First-principles data

crystal	symmetry	system	theory	result
tetragonal CaGeN2	#122	-	r2SCAN+rVV10	bulk modulus 129 GPa
orthorhombic MgAu2(SO4)4	#43	-	hybrid DFT (HSE06)	heat of formation -1.20 eV per atom
MoRu3P2	Pmn21	(001) surface	DFT (r2SCAN)	specific surface energy 2.40 J m-2
NiPt2Te2	Ibam	-	r2SCAN+rVV10	volume 18.3 Å³ per atom
tetragonal SrCdBi2 intermetallic	#129	-	r2SCAN+rVV10	heat of formation -0.59 eV per atom
Gd2MoO6	C2/c	-	r2SCAN+rVV10	bulk modulus 125 GPa
trigonal K2Pb2Ge2O7	#147	neutral vacant oxygen site, oxygen-rich environment	DFT (r2SCAN)	E_form 3.46 eV
orthorhombic calcium niobium oxide (CaNb3O6)	#71	-	r2SCAN+rVV10	heat of formation -2.93 eV per atom
CsSbSe2	P21/c	-	hybrid DFT (HSE06)	theoretical minimum direct band gap 2.12 eV; theoretical band-gap energy (incl. SOC) 1.89 eV
LiCaAlF6	P-31c	-	r2SCAN+U, scaled to measurement	Mn²⁺ emission energy (r2SCAN+U) 2.38 eV
rhombohedral sodium hafnium chloride (Na2HfCl6)	#148	-	r2SCAN+rVV10	volume 25.3 Å³ per atom
cubic zirconium indium carbide (Zr3InC)	#221	(310) face	DFT (r2SCAN)	specific surface energy 2.02 J m-2
Ba5Au2O8	I4/mmm	-	r2SCAN+rVV10	heat of formation -2.19 eV per atom
monoclinic Hg3SeS2	#5	-	QSGW with the vertex	vertex-corrected QSGW band gap 2.07 eV; vertex-corrected QSGW direct band gap 2.07 eV
rock-salt MgS	-	tellurium on the sulfur site	r2SCAN, against HSE06's band edges	donor CTL below the CB minimum 3.04 eV; deepest defect energy level (above the VBM or below the CBM, whichever is closer) 0.77 eV
tetragonal strontium nickel tungsten oxide (Sr2NiWO6)	#87	-	r2SCAN+U (on a learned potential's structures, which DFT didn't relax again where its forces were small, with any size correction from that potential's own relaxations)	copper interstitial migration energy along the most favorable pathway 0.572 eV